First-principles data

Q: What does r2SCAN+rVV10 give for the band of the antisymmetric Si-N stretch of NH bonded to two Si (mixed with the bend of NH bonded to two Si; motion of the slab's own bonds; 9 modes per cell) on β-Si3N4(0001) with 6.0 F and 6.0 NH per nm² (1.5 nm² per periodic cell) (remark: such values missed their lab check in r2SCAN+rVV10)?
A: The mean harmonic wavenumber weighted by IR intensity is 962 cm⁻¹.

Q: What does rev-vdW-DF2 give for the band of the Si-O stretch of OH bonded to Si (mixed with the motion of the slab's own bonds; one mode per cell) at the reacting site after the step Mo(CO)6 → Mo(CO)5* + CO on α-cristobalite SiO2(101) with 4.9 single silanols per nm² (1.6 nm² cell) (remark: such values missed their lab check in r2SCAN+rVV10; the product may have lower forms)?
A: The harmonic vibrational frequency is 936 cm⁻¹.

Q: What does r2SCAN+rVV10 give for the band of the bend of SiH bonded to three Si (2 modes per cell) at the reacting site before the step Si-H* + BCl3 → Si-BCl2* + HCl on H–Si(100)(2×1) with one Si–H bond per dimer atom (1.2 nm² per periodic cell)?
A: The mean harmonic wavenumber weighted by IR intensity is 619 cm⁻¹ and the ω_harm (D in place of H) is 458 cm⁻¹.

Task: estimate the rev-vdW-DF2 result for the band of the O-H stretch of hydrogen-bonded OH bonded to two Hf (one mode per cell) at the reacting site after the step O-H* + O-HfCl3* → (O)2HfCl2* + HCl (earlier: HfCl4 binds at O-H and loses Cl as HCl) on HfO2(-111) (monoclinic, hydroxylated, terminal OH 2.3/nm², bridging OH 2.3/nm²) (1.3 nm² per periodic cell) (remark: such values missed their lab check in r2SCAN+rVV10; the product may have lower forms).
Answer: harmonic vibrational frequency 2962 cm⁻¹

Q: What does RPBE at r2SCAN's lattice give for the Mg-H pair (Mg(Al)–H(i)) in α-Al2O3 (charge +2, C1 symmetry, local vibrational mode: the highest of 3, mainly a stretch of O-H) (remark: rough, as the stretch pulls hard on its neighbours)?
A: The harmonic frequency is 3006 cm⁻¹.

Q: What does DFT-PBEsol give for the band of the bend of GeH bonded to three Ge (8 modes per cell) on SH/H-terminated Ge(100)-(2×1) (one of each per dimer, all SH on the same side of the dimer row) (1.3 nm² per periodic cell)?
A: The mean harmonic wavenumber weighted by IR intensity is 521 cm⁻¹.

Q: What does PBEsol at r2SCAN's lattice give for a Si-on-C antisite defect (SiC) in 4H-CSi [P63mc, No. 186] (4H polytype, charge 0, C3v symmetry, local vibrational mode: the 2nd highest of 2, 2-fold degenerate, in a phonon gap) (remark: its lab check passed, but had no case like this)?
A: The harmonic frequency is 654 cm⁻¹.